DFT results

Ag5AlS4 (P21) / r²SCAN+rVV10 / mass density: 5.91 g/cc / formation energy ΔEcp relative to the most competing phases: 44 meV atom⁻¹ / crystal binding energy relative to isolated atoms: 3.57 eV per atom
cobalt hafnium silicide Co2HfSi (Fm-3m, No. 225) / r²SCAN / mass density: 10.39 g/cc / formation energy ΔEcp relative to the most competing phases: 70 meV atom⁻¹ / crystal binding energy relative to isolated atoms: 5.69 eV per atom / DOS at the Fermi level: 0.17 per eV per atom